DFT results

* CuPt-ordered In2AsSb (R3m), -1.6% biaxial strain in the (11-20) plane: PET-OMat-S (machine-learned potential) energy relative to the unstrained cell 4.429 meV/atom, mean in-plane stress, positive in tension -1.350 GPa
* magnesium cadmium zinc oxide MgCdZn₈O₁₀ (P3m1, no. 156), -1% axial strain in the [11̄00] direction: MACE-MPA-0 (machine-learned potential) energy relative to the unstrained cell 0.426 meV/atom, uniaxial stress, positive in tension -1.064 GPa
* rutile CrO₂ (P4₂/mnm, no. 136), under biaxial strain of -2.4% in the (110) plane, other dimensions fixed: DFT-PBEsol (remark: doubtful) energy relative to the unstrained cell 25.93 meV/atom
* ThGeO4 (I41/a), +1.5% biaxial strain in the (001) plane: DFT-PBEsol energy relative to the unstrained cell 5.315 meV/atom, mean in-plane stress, positive in tension 4.447 GPa